Computed values

amorphous ternary oxide containing indium and gallium in a mole ratio of 3 to 1, O atom (bonded to 2 In and 2 Ga at 1.90 to 2.19 Å), defect-free quenched configuration #1 | LAK on r2SCAN geometries (remark: such values missed their lab check; a learned potential made the glass) | C_Q (e²qQ/h) of ¹⁷O 2.24 MHz
In/Nb co-substituted Pca2₁ HfO₂ (In on 6.25% of cation sites, Nb on 6.25% of cation sites), 0 GPa, Hf₂₈In₂Nb₂O₆₄ quasirandom supercell, single configuration, single domain, 1-axis on the long axis, 3-axis on the polarization vector as defined from cubic fluorite | HSE (remark: not checked against measurements) | elastic stiffness coefficient c11 (Voigt notation) 340 GPa | elastic stiffness coefficient c22 (Voigt notation) 410 GPa | elastic stiffness coefficient c33 (Voigt notation) 402 GPa | elastic stiffness coefficient c23 (Voigt notation) 131 GPa | elastic stiffness coefficient c13 (Voigt notation) 93 GPa | elastic stiffness coefficient c12 (Voigt notation) 132 GPa
c-silicon, defect pair of interstitial F and interstitial O (Fᵢ–Oᵢ), charge 0, spin 1/2, about Cs symmetry, nucleus: Si with 4 Si at 2.35 to 2.37 Å, 3.16 Å from the atom with the most spin, mean of 2 alike | HSE (remark: this charge is never the stable one; the isotropic part lacks core polarization) | smallest-magnitude principal value of the ²⁹Si hyperfine tensor -36.0 MHz | intermediate-magnitude principal value of the ²⁹Si hyperfine tensor -40.2 MHz | silicon-29 hyperfine interaction along the principal axis of strongest coupling -40.9 MHz
gas-phase reaction Al(CH3CH(CH2)CH3)2(CH2CHCH2) → Al(CH3CH(CH2)CH3)(CH2CHCH2)(CH3) + CH3CHCH2 | r2SCAN-D4//PBE0-D3(BJ) (remark: the same calculation in ωB97M-V missed its lab check on main-group barriers; a bond opens before this saddle, over an unknown barrier) | activation enthalpy of an individual reaction step at 298 K 136.8 kJ/mol
silicon carbide (SiC) (#186), Pb substituting for Si at the (0001) single Shockley-type stacking fault, (3,1) in Zhdanov notation,, 4H, Zhdanov symbol read toward the Si-face, q = 0, referenced to its hexagonal site in bulk | PBEsol on rescaled r2SCAN geometries (VASP) (remark: not checked against measurements) | relative defect energy ΔE at a cubic (k) site 0.9 Å from the fault mid-plane towards the anion-polar face 0.048 eV | E_site at d = 1.6 Å from the fault center (cation-face side, hexagonal layer) -0.001 eV
gaseous ZrCl4(PH3) | PBE0-D3(BJ) | shortest Zr-Cl bond length (center to ligand) 2.337 Å | longest Zr–Cl distance from central atom to ligand 2.348 Å | R(Zr-P), central atom-ligand 2.874 Å | IAO net atomic charge on the central zirconium atom 1.20 e | q_Bader(Zr), central atom 2.37 e
clean rhodium (111) surface, reaction SiH3* → SiH2* + H* (further dissociation; following SiH4 → SiH3* + H*; the grafted Si is bonded to three Rh of the surface), 0.99 nm² supercell | r2SCAN+rVV10 (remark: not checked against measurements; a ligand had already left the adsorbed group, unlike in the equation; r2SCAN+rVV10's magnetism here may be an artefact; the starting fragment isn't quite the equation's) | reaction energy ΔE 0.19 eV | E_rxn to the product, at the best site located 0.03 eV
a-In–Ga–Zn–O with cation ratio In:Ga:Zn = 1:3:6, In atom (neighbours O at 2.09, 2.09, 2.13, 2.23 and 2.40 Å; nearest metal Zn at 3.02 Å; 5.68 Å from the defect) at an O vacancy (charge +1; the missing O was bonded to 1 Ga and 2 Zn; nearest metals Zn at 1.8 Å, Ga at 1.8 Å, Ga at 2.8 Å, Zn at 2.9 Å and Zn at 3.4 Å) | HSE06 on r2SCAN geometries (remark: a learned potential made the glass; it may ionize in a larger cell; this form is never the stable one in HSE06) | l = 0 component of the spin population in the atom's PAW augmentation sphere 0.002 electrons | spin-up minus spin-down p occupancy of the atom's PAW sphere 0.000 electrons | atomic d spin population ρ_d within the PAW radius 0.000 electrons
low-density amorphous structure of InGaZnO₄ at 5.24 grams per cubic centimetre, O atom (bonded to 1 In, 1 Ga and 1 Zn; 3.04 Å from the defect) at an O vacancy (charge +2; the missing O was bonded to 1 In, 1 Ga and 1 Zn; nearest metals In at 2.2 Å, Zn at 2.2 Å, Ga at 2.8 Å, Zn at 3.1 Å and In at 3.5 Å) | HSE06 on r2SCAN geometries (remark: such values missed their lab check; a learned potential made the glass; includes a lasting rearrangement of the glass) | C_Q (e²qQ/h) of ¹⁷O 5.27 MHz
a-Al₂O₃ with a surface OH coverage of 7.2 per nm², reaction O-H* + MoO2Cl2 → O-MoO2Cl* + HCl at a full inhibitor layer of iodoethane (bound by EtI + H* → C2H5* + HI; 4.5 per nm²), less one molecule per cell,, lateral cell area 1.11 nm², under 10 Pa of gas | transition-state theory on HSE06-D3(BJ)//r2SCAN+rVV10 (remark: not checked against measurements; one patch of a glass that a learned potential made; the slab has a lower form; with estimated vibrations) | log10 of the site-normalized net reaction rate in s⁻¹ at 250 °C, with competing channels neglected 3.4 | log10 of the site-normalized net reaction rate in s⁻¹ at 400 °C, with competing channels neglected 2.5 | log10 of the site-normalized net reaction rate in s⁻¹ at 550 °C, with competing channels neglected 1.9
O vacancy near the interface of the (001) face of monoclinic HfO₂ on amorphous SiO₂, 2.5 Å into the monoclinic HfO2 from interface 1, total charge +1, reaction: H in the O vacancy → the vacancy + H on a nearby anion | r2SCAN + harmonic transition-state theory (remark: one path at one site in one model; only H's modes are counted; no tunnelling; not checked against measurements) | hydrogen-to-deuterium isotope effect on the forward reaction rate at 125 °C 1.1 | hydrogen-to-deuterium isotope effect on the forward reaction rate at 400 °C 1.2 | hydrogen-to-deuterium isotope effect on the backward reaction rate at 125 °C 2.9 | hydrogen-to-deuterium isotope effect on the backward reaction rate at 400 °C 2.1
near-interfacial As-centered dangling bond (back-bond atoms: 2 Ga) in Al₂O₃-covered, As-terminated GaAs(001), 0.7 Å into the GaAs from interface 1, the upper As-terminated (001) face of GaAs against Al2O3, total charge +1, reaction: As-H + H in a bond of the channel → bare As + H2 | HISS (remark: one path at one site in one model; the bonds that change differ from those named; an end point may not be fully relaxed; the path dips below its start; the reactants have a lower arrangement; not checked against measurements) | initial state (IS) energy with the zero set at the noninteracting neutral dangling bond, gas-phase H₂ and GaAs valence-band-edge hole -0.35 eV
the reaction CH3C(O)CHCCHC* → CH2C(O)CHCCHC* + H* on Ru(0001) | harmonic transition-state theory on r2SCAN+rVV10//rev-vdW-DF2 (remark: the same calculation in rev-vdW-DF2 missed its lab check on barriers) | decadic logarithm of the forward rate coefficient in s⁻¹ at 200 °C 9.5 | decadic logarithm of the forward rate coefficient in s⁻¹ at 300 °C 10.0 | decadic logarithm of the forward rate coefficient in s⁻¹ at 400 °C 10.3 | log10 of the reverse rate constant in s⁻¹ at 300 °C, per site at unit coverages 6.1
gas-phase dissociative ionization e⁻ + HfCl3(OEt) → HfCl2(OEt) + Cl⁺ + 2 e⁻ | PBE0-D3(BJ)//ωB97X-D3(BJ) (remark: not checked against measurements) | thermochemical reaction threshold ΔE(0 K) 18.22 eV
a-In–Ga–Zn–O with cation ratio In:Ga:Zn = 1:4:1, In atom (bonded to 6 O; 3.97 Å from the defect) at an O vacancy holding two H (charge +2; as one H on metal and a hydroxyl; the missing O was bonded to 3 Ga; nearest metals Ga at 1.8 Å, Ga at 2.4 Å, Ga at 2.8 Å, Ga at 2.9 Å and Ga at 3.1 Å) | r²SCAN (remark: such values missed their lab check, which had only other elements; a learned potential made the glass) | quadrupole coupling constant C_Q of ¹¹⁵In 181 MHz | η_Q 0.50
monolayer GaSe-type AlS on a polar monolayer of CuInP2S6, √3×√3 on 1×1 cells, rotated by 30°, the polar layer strained to fit, the polar layer's dipole away from GaSe-type AlS, which lies on its side without the Cu | r2SCAN+rVV10 (remark: not checked against measurements) | interlayer binding energy per unit area 14.75 meV Å⁻² | van der Waals gap (distance between facing atomic planes) 3.250 Å | electrostatic potential difference (top vacuum minus bottom vacuum) -0.475 V | electron transfer from the polar layer to GaSe-type AlS -0.17 ×10¹² cm⁻²
a-In–Ga–Zn–O with cation ratio In:Ga:Zn = 3:2:1, O atom (bonded to 2 In, 1 Ga and 1 Zn; to 1 In, 1 Ga and 1 Zn without the defect; 3.91 Å from the defect) at an O vacancy (charge 0; the missing O was bonded to 2 In and 2 Ga; nearest metals In at 1.9 Å, Ga at 2.2 Å, In at 2.3 Å, Ga at 2.4 Å and In at 2.9 Å) | LAK on r2SCAN geometries (remark: such values missed their lab check; a learned potential made the glass; the sign means little, as η is near 1) | C_Q (e²qQ/h) of ¹⁷O -2.40 MHz
amorphous ternary oxide containing indium and gallium in a mole ratio of 1 to 5, O atom (bonded to 2 In and 2 Ga; 2.50 Å from the defect) at interstitial H (charge -1; as H on metal; nearest metals Ga at 1.7 Å, In at 2.3 Å, Ga at 2.5 Å, In at 2.8 Å and In at 3.1 Å) | HSE06 on r2SCAN geometries (remark: such values missed their lab check; a learned potential made the glass; usually not the lowest form at this charge) | C_Q (e²qQ/h) of ¹⁷O 2.76 MHz
bixbyite indium oxide, N substitutional on O (NO), defect charge +3, 2S = 2, N in a relaxed off-centre position, n_def = 1×10²⁰ cm⁻³, phonon-carrier scattering not included | r2SCAN + T-matrix and Boltzmann transport (remark: this method missed its lab check on dopants that give free carriers; the defect's scattering is probably a little low; leaves out scattering by the defect's spin or reorientation; rough, as an atom is too loosely held to be harmonic) | phonon thermal conductivity k_ph at room temperature for a Casimir length of 20 nm 3.08 W m-1 K-1 | phonon thermal conductivity k_ph at room temperature for a Casimir length of 100 nm 4.40 W m-1 K-1 | phonon thermal conductivity k_ph at room temperature for a Casimir length of 1000 nm 6.50 W m-1 K-1
initially clean Al(100) after adsorption of 18.9 F atoms per nm², reaction F(g) → F(surface), 1.27 nm² supercell | rev-vdW-DF2//r2SCAN+rVV10 (remark: r2SCAN+rVV10 missed its lab check; a rebuilt layer, which a real surface needn't reach) | mean ΔE_rxn from zero up to this coverage -5.81 eV
bare Co(0001), reaction BuPO3H2 → C4H10O3P* + H* (by C-H scission; BuPO3H2 = butylphosphonic acid), 1.47 nm² cell, gas at 10 Pa | transition-state theory on rev-vdW-DF2//r2SCAN+rVV10 (remark: this method missed its lab check on sticking probabilities; assumes that the H is carried off; with estimated vibrations) | log10 of the site-normalized net reaction rate in s⁻¹ at 150 °C, with competing channels neglected 3.5 | log10 of the site-normalized net reaction rate in s⁻¹ at 250 °C, with competing channels neglected 2.5 | log10 of the site-normalized net reaction rate in s⁻¹ at 350 °C, with competing channels neglected 1.8 | log10 of the site-normalized net reaction rate in s⁻¹ at 450 °C, with competing channels neglected 1.4
pentascandium octachloride (Sc₅Cl₈) (#12) | rev-vdW-DF2 (remark: has imaginary modes; open d shells are described poorly without a U) | closest Cl-Sc contact 2.469 Å | d_min(Sc-Sc) 3.215 Å
aqueous oxidation of the Si-Si bond of SiH2(OH)-SiH2CH3 (a cluster model of carbon-doped silicon) by H2O2, explicit solvation by 3 extra waters, 1 molar etchant, oxidation in more than one elementary step | ωB97M-V/SMD//B3LYP-D4 (remark: this method missed its lab check) | E_el(reactant complex) − E_el(separated reactants) -32.2 kJ/mol | ΔE_elec of TS1 (Si–O formation, 2 H transfers) vs. separated reactants 36.6 kJ/mol | relative electronic energy of the adduct intermediate (separated reactants set to zero) 27.3 kJ/mol | electronic energy of the second transition state relative to the separated reactants (Si-O forms, Si-Si breaks, O-O breaks and H transfer) 53.6 kJ/mol | electronic energy of the post-reactive complex measured from the reactants at infinite separation -591.5 kJ/mol
SiCl3 adsorbed on Si-terminated TiSi(210) (axes b < c < a) | rev-vdW-DF2 | Bader charge on the adsorbate (net) -0.77 e | adsorption-induced work function shift Δφ for a surface area of 0.97 nm² per adsorbate 0.52 eV | largest harmonic frequency of the adsorbed species 490 cm^-1
the reaction AlFI3* → AlFI2* + I* on Al/Rh-terminated RhAl(110) | rev-vdW-DF2 (remark: this method puts whole depositions too far uphill; an adsorbate has partly split; a bond is so stretched that an adsorbate may be little more than its pieces) | Δ_rE for separately adsorbed species -0.44 eV
the gas-phase dissociative electron attachment e⁻ + InCl3(py) → InCl2(py)⁻ (as loosely held pieces) + Cl, py: pyridine | r2SCAN-D4//ωB97X-D3(BJ) (remark: not checked against measurements) | thermochemical reaction threshold ΔE(0 K) 1.39 eV
H* on Cl-precovered, Al/Ni-terminated NiAl(110) (8.5 Cl/nm²), supercell area of 0.94 nm² | r2SCAN+rVV10//rev-vdW-DF2 (remark: the same calculation in rev-vdW-DF2 missed its lab check on clean surfaces) | energy of formation from H₂(g) 0.20 eV | change in adsorption energy relative to the clean surface (positive = weaker binding) 0.65 eV
bond scission of adsorbed CH₂CH₂OH that gives CH₂CHOH* and H* on molybdenum (110) | harmonic transition-state theory on optB88-vdW//rev-vdW-DF2 (remark: the same calculation in rev-vdW-DF2 missed its lab check on barriers) | decadic logarithm of the forward rate coefficient in s⁻¹ at 200 °C 9.7 | decadic logarithm of the forward rate coefficient in s⁻¹ at 300 °C 10.2 | decadic logarithm of the forward rate coefficient in s⁻¹ at 400 °C 10.6 | log10 of the reverse rate constant in s⁻¹ at 300 °C, per site at unit coverages 5.5
NH + Cl channel of gas-phase NHCl dissociation | B2GP-PLYP-D3(BJ)//ωB97X-D3(BJ) (remark: not checked against measurements) | D_0 2.52 eV
gaseous Ga(CF3)2, name: bis(trifluoromethyl)gallium | binary-encounter-Bethe (BEB) theory on Hartree-Fock orbitals with an ωB97M-V threshold (remark: not checked against measurements) | maximum total electron ionization cross section σ_max 10.9 Å² | electron energy at the ionization cross section maximum 118 eV
OH⁻-induced splitting of the Ge–N bond in the oxidized germanium nitride surface model Ge(OH)₃-NHGe(OH)₃ under aqueous conditions, with 3 extra explicit water molecules and 1 M etchant, via an associative route | PBE0-D3(BJ)/SMD//B3LYP-D4 (remark: this method missed its lab check; in ωB97M-V/SMD it lies below a neighboring minimum, so is no barrier from that side) | ΔG(TS4) vs. separated reactants (Ge–N cleavage, 25 °C) -4.0 kJ/mol
PtAl (#198), unsupported 1.69-nm-thick nanosheet with (111) faces, made, Pt-terminated upper face with the next Al layer 0.87 Å below the cut, dissimilar lower face, 24 atomic layers, I ∥ [12̄1] at 300 K | RPBE on rescaled r2SCAN geometries (remark: not checked against measurements) | ballistic-limit G/W 4.48 G₀/nm | G_ballistic/A 0.203 ×10¹⁵ S/m² | ratio of ballistic conductance per cross-sectional area to that of the bulk 0.877 | CRTA conductivity divided by the bulk value at identical τ 0.468